LiMgPtSn (F-43m) by revTPSS -> calculated band-gap energy 0.00 eV
MgGeO3 (R32) by LDA (remark: doubtful) -> m_h* (harmonic average over directions) 2.443 m0
3R-MoSe2 (R3m), +1.5% uniaxial strain along [11-20], other dimensions held by r2SCAN+D3(BJ) -> elastic strain energy 2.385 meV atom⁻¹, σ (uniaxial, tension positive) 2.638 GPa
La2Zn3NiAl2 (P3m1) by r2SCAN -> density ρ 5.865 g cm⁻³, mean nearest-neighbour (NN) spacing 2.651 angstrom, unit cell dimension a 4.312 angstrom, c-axis lattice parameter 10.31 angstrom, average distance from the Zn site to its 10 nearest neighbors 2.885 angstrom
PtMnTe4 (P2/m) by r2SCAN+rVV10 (remark: not the ground state) -> lowest optical-branch frequency at the BZ center (negative for an imaginary mode) 69.30 cm⁻¹
NiAg3In2 (P-3m1) by r2SCAN (remark: without LO-TO splitting) -> highest phonon wavenumber at q = 0 (without LO–TO splitting) 158 cm⁻¹
δ′-Ti2N (I41/amd) by PET-OMAD-S (machine-learned potential) -> lowest optical-branch frequency at the BZ center (negative for an imaginary mode) 212.1 cm⁻¹
MgAg2ZrSe4 (I-42m) by LDA -> calculated minimum direct band gap 1.487 eV
CoNiSi2 (Pmc2_1) by HSE06 -> calculated band-gap energy 0.00 eV
LaPtAs (P-6m2) by MACE-MPA-0 (machine-learned potential) (remark: without LO-TO splitting) -> highest phonon wavenumber at q = 0 (without LO–TO splitting) 172 cm⁻¹
Zr2As (P-62m) by BEEF-vdW -> formation energy -0.86 eV/atom
LiBSe2 (I-42d), at 4.5 GPa by r2SCAN -> unit cell dimension a 5.584 angstrom, c-axis lattice parameter 8.525 angstrom, density ρ 4.390 g cm⁻³, mean nearest-neighbour (NN) spacing 2.154 angstrom, d_min(Li–first shell) 2.472 angstrom, largest Li–ligand distance in the first coordination shell 2.472 angstrom
Y2In2AlN5 (R-3m) by LDA (remark: doubtful: it includes the strain energy of another functional's geometry) -> formation energy -1.09 eV/atom
CsScGeBr6 (P312) by SevenNet-0 (machine-learned potential) -> volume per atom 40.9 Å³ per atom
SnPbGe4 (Imm2), +4.5% shear strain between [010] and [100] by vdW-DF-cx -> density of states N(E) averaged over approximately E_F ± 0.2 eV 0.162 states/eV per atom, elastic strain energy 3.086 meV atom⁻¹, shear stress 0.721 GPa
Ga2Al2Te5Se (Cm) by r2SCAN+D3(BJ) -> m_h* (harmonic average over directions) 0.416 m0, highest zone-center phonon frequency of the computed cell 297.9 cm⁻¹, energy of mixing ΔE_mix (reference states: GaAlSe3 and GaAlTe3, both in space group Cmc21) 13.01 meV atom⁻¹
KRbAg2ZrTe4 (P2) by SG4 -> m_h* (harmonic average over directions) 0.588 m0
CuIr3 (Cmmm), +2.4% uniaxial strain along [100] by PBEsol -> calculated band-gap energy 0.00 eV
Li2MgZnH6 (R3) by optB88-vdW -> m_h* (harmonic average over directions) 1.989 m0
Ca2ZnAuN (P4/mmm) by r2SCAN -> ρλ figure of merit for c-axis transport 10.13 10⁻¹⁶ Ω m²
CuNbVO6 (P1) by HSE06 -> largest atomic spin magnetic moment 0.767 Bohr magnetons
GaAl5PAs5 (P3m1), -2.4% biaxial strain in the (0001) plane by PBEsol -> volume per atom 21.6 Å³ per atom
Ta4CoSi (I422) by PET-OMat-S (machine-learned potential) -> volume per atom 15.9 Å³ per atom
GaY2BP4 (Pm) by LAK (remark: doubtful: it includes the strain energy of another functional's geometry) -> formation energy -0.69 eV/atom